Calculated properties

monoclinic La3Mg7Pd4 (C2/m, #12) by DFT (r2SCAN) -> width of the energy range where the principal components of Re ε differ in sign 0.00 eV, average interband dielectric loss factor ε″ over the 800–2500 nm band 45
tetragonal GaHfRhSc (P4mm, #99) by DFT (r2SCAN) -> CIE L* 76, color coordinate a* 1, CIELAB b* (+ yellow, − blue) 3, metric chroma C*_ab 3
monoclinic Cl6RaRu (C2/c, #15) by r²SCAN+rVV10 -> conduction-band density-of-states effective mass 19 m0, effective density of states at the conduction band edge at room temperature 2.1e+21 cm^-3, energy distance to the next-lowest conduction band with the same spin orientation 0.00 eV, m_h 4.9 m0, density-of-states mass m_d* for holes 5.9 m0, effective density of states in the valence band at room temperature 3.6e+20 cm^-3
tetragonal BaCa2PdSr (P4/mmm, #123) by DFT (r2SCAN) -> average QTAIM atomic volume of Ba 38.0 Å3, average QTAIM atomic volume of Sr 57.9 Å3, average QTAIM atomic volume of Ca 28.2 Å3, average QTAIM atomic volume of Pd 59.7 Å3
monoclinic AgCrS4Zr (P2/m, #10) by hybrid DFT (HSE06) -> calculated smallest valence-to-conduction band separation at the same k-point 1.48 eV
tetragonal In2Rh (P4/mmm, #123) by DFT (r2SCAN) (remark: metallic, and in good metals electrons carry most of the heat) -> Pugh's ratio B/G 2.26, longitudinal speed of sound 4.46 km s⁻¹, S-wave velocity V_S 2.35 km s⁻¹, average sound velocity 2.63 km s⁻¹, θ_D 283 K, theoretical minimum κ_L 0.67 W/mK
orthorhombic Hf3Ir5 (Cmmm, #65) by DFT (r2SCAN) -> ε_2 at 0.5 eV excluding the intraband (Drude) term 52, ε_2 at 0.75 eV excluding the intraband (Drude) term 35, ε_2 at 1 eV excluding the intraband (Drude) term 27, ε_2 at 1.25 eV excluding the intraband (Drude) term 29, ε_2 at 1.5 eV excluding the intraband (Drude) term 28, ε_2 at 2 eV excluding the intraband (Drude) term 25
monoclinic Ag3Ca2F8 (C2/m, #12) by hybrid DFT (HSE06) -> calculated E_gap 0.0 eV
orthorhombic BeRbRhSe3 (Cmcm, #63) by DFT (r2SCAN) -> energy above hull (E_hull) 49 meV per atom, cohesive energy (E_coh) 3.77 eV per atom, ρ 5.17 g/cm^3
Ca2Cu3Zn4Al (P-4m2) by DFT (r2SCAN) -> average QTAIM charge of Ca 1.41 e, average QTAIM charge of Cu -0.58 e, average QTAIM charge of Zn -0.49 e, average QTAIM charge of Al 0.90 e
tetragonal CaGa3Pt4Sr2 (P-4m2, #115) by DFT (r2SCAN) -> width of the energy range where the principal components of Re ε differ in sign 0.00 eV, average interband dielectric loss factor ε″ over the 800–2500 nm band 35
monoclinic BiSe3Sn (P21/m, #11) by r²SCAN+rVV10 -> average interband dielectric loss factor ε″ over the 800–2500 nm band 5.6
monoclinic IrNaO6Sm2 (P21/c, #14) by DFT (r2SCAN) -> incompressibility 129 GPa
monoclinic Bi2HgSn2 (C2/m, #12) by r²SCAN+rVV10 -> elastic constant C11 63.6 GPa, elastic constant C12 57.4 GPa, elastic constant C13 29.3 GPa, elastic constant C22 94.2 GPa, elastic constant C23 34.0 GPa, elastic constant C33 68.4 GPa
trigonal Br6LiRuTl (P312, #149) by r²SCAN+rVV10 -> average QTAIM charge of Li 0.90 e, average QTAIM charge of Tl 0.74 e, average QTAIM charge of Ru 1.09 e, average QTAIM charge of Br -0.46 e
tetragonal MgPd9Sc2 (P4/mmm, #123) by DFT (r2SCAN) -> calculated E_gap 0.0 eV